Computed values

[r2SCAN+rVV10 shifted to the HSE06 gap] NaSn2IBr4 (No. 12): refractive index at 589 nm (at 28° from c) = 2.39, refractive index at 589 nm (along b) = 2.70, refractive index at 589 nm (at 52° from a) = 2.80
[r2SCAN] Y4IrAl12 (No. 229): mean Bader basin volume (Y) = 15.9 Å³, mean Bader basin volume (Ir) = 37.9 Å³, mean Bader basin volume (Al) = 18.1 Å³
[r2SCAN] CoSn4 (No. 123): states at the Fermi level per eV per atom of its element (Co 3d) = 0.70, states at the Fermi level per eV per atom of its element (Sn 5s) = 0.069, states at the Fermi level per eV per atom of its element (Sn 5p) = 0.24
[r2SCAN+rVV10] Ba2ScInTe5 (No. 36): mean electron effective mass = 0.39 electron masses
[r2SCAN] La2NiIr3As4 (No. 115): mean Bader basin volume (La) = 20.4 Å³, mean Bader basin volume (Ni) = 13.8 Å³, mean Bader basin volume (Ir) = 20.8 Å³, mean Bader basin volume (As) = 17.2 Å³
[r2SCAN+rVV10] KAgLa2Br8 (P2/m): hole mass (at 2° from [101]) = 0.80 m_e, hole mass (along b) = 33 m_e, hole mass (along [10−1]) = 36 m_e
[r2SCAN] FeCoAlB2 (No. 38): magnetisation = 0.57 T, spin polarisation at Fermi level = -53 %
[r2SCAN+U+rVV10] kambaldaite (NaNi4(CO3)3(OH)3·3H2O): bulk over shear modulus = 1.83, longitudinal sound speed = 6.11 km/s, transverse sound speed = 3.44 km/s, mean sound speed = 3.82 km/s, Debye temperature = 555 K, minimum lattice thermal conductivity = 1.7 W/(m K)
[r2SCAN+U] SrMnF6 (No. 148): mean Bader charge (Sr) = 1.78 e, mean Bader charge (Mn) = 2.29 e, mean Bader charge (F) = -0.68 e
[r2SCAN+rVV10] Ba4SiP4 (P42/nmc): mean electron effective mass = 0.55 electron masses
[r2SCAN+rVV10] C10H10N4 (No. 2): mean Bader charge (C) = 0.44 e, mean Bader charge (H) = 0.07 e, mean Bader charge (N) = -1.28 e
[r2SCAN] TiPd4Cu (No. 12): nearest neighbours (Pd–Cu) = 2.63 Å, nearest neighbours (Ti–Pd) = 2.63 Å
[r2SCAN] BaAg3 (Pnma): resistivity times mean free path along worst axis = 31.4 ×10⁻¹⁶ Ω m²
[r2SCAN] Y6NiSi2S14 (No. 143): bulk over shear modulus = 2.09, longitudinal sound speed = 5.52 km/s, transverse sound speed = 2.98 km/s, mean sound speed = 3.33 km/s, Debye temperature = 361 K, minimum lattice thermal conductivity = 0.85 W/(m K)
[r2SCAN] La6RhZn (No. 139): electrons per atom (filled shells, La 5d) = 2.3, band centre from the Fermi level (filled shells, La 5d) = -1.21 eV, electrons per atom (filled shells, La 4f) = 0.1, band centre from the Fermi level (filled shells, La 4f) = -0.95 eV, electrons per atom (filled shells, Rh 4d) = 8.3, band centre from the Fermi level (filled shells, Rh 4d) = -2.21 eV
[r2SCAN] SrNiCu2Ga4 (No. 166): volume = 17.1 Å³ per atom